DFT results

Q: What does r2SCAN+U give for monoclinic PaNiCd2O6 (C2/m, monoclinic)?
A: The effective DOS Nv (T = 300 K) is 2.7e+19 per cm³, the separation of the two highest valence bands in the VBM spin channel is 0.80 eV and the absolute energy difference between the majority- and minority-spin VBMs is 0.60 eV.

Q: What does r2SCAN+rVV10 give for monoclinic TaBaTlSe4 (P2_1/m, monoclinic)?
A: The V/N is 32.3 Å3/atom.

Q: What does r2SCAN shifted to the HSE06 gap give for rhombohedral IrEuSr3O6 (R-3c, rhombohedral)?
A: The n⊥c (λ = 589 nm) is 1.85 and the n (E ∥ c, λ = 589 nm) is 3.58.

Task: estimate the r2SCAN shifted to the HSE06 gap result for triclinic Ga4Sr3O9 (P-1, triclinic).
Answer: direct optical absorption onset E_onset at 1 μm⁻¹ 4.82 eV, calculated absorption edge offset above Eg 0.18 eV, direct optical absorption onset E_onset at 10 μm⁻¹ 5.53 eV, direct contribution to the absorption coefficient at 589 nm 0.00 per μm and limiting efficiency of a 0.5-micrometre-thick solar cell based on the direct absorption spectrum 0.0 %

Task: estimate the DFT-r2SCAN result for LaAgIn2 (Cmcm).
Answer: formation energy per atom -0.51 eV per atom

Q: What does DFT-r2SCAN give for YNiRu2B (P4/mmm)?
A: The yttrium 4d density of states at the Fermi energy per eV per yttrium atom is 0.11, the nickel 3d density of states at the Fermi energy per eV per nickel atom is 0.72, the ruthenium 4d density of states at the Fermi energy per eV per ruthenium atom is 1.11 and the boron 2p density of states at the Fermi energy per eV per boron atom is 0.055.

Q: What does r2SCAN+rVV10 give for monoclinic YEr2K3Se6 (C2/m, monoclinic)?
A: The a-axis hole mass mh,a is 0.50 m_0, the hole effective mass along the b axis is 0.50 m_0 and the hole effective mass perpendicular to the ab plane is 3.0 m_0.

Task: estimate the DFT-r2SCAN result for hexagonal Sn3Mg6Ba2 (P-62m, hexagonal).
Answer: D(EF) with spin-orbit interaction 0.33 per eV per atom